| compound | symmetry | case | functional | d(Al–O) to the closest O atom [Å] | Al–O stretching force constant for the nearest O atom [eV/Å²] | separation of aluminum from its 2nd nearest neighbouring oxygen atom [Å] | Al–O stretching force constant for the 2nd nearest O atom [eV/Å²] | d(Al–O) for the 3rd nearest O atom [Å] | Al–O bond-stretching force constant k (3rd closest O atom) [eV/Å²] |
|---|---|---|---|---|---|---|---|---|---|
| monoclinic ZrO₂ | #14 | substitutional Al impurity at the Zr site (Al_Zr), in the q = -1 charge state | HSE06 | 1.86 | 4.9 | 1.93 | 2.4 | 1.97 | 0.3 |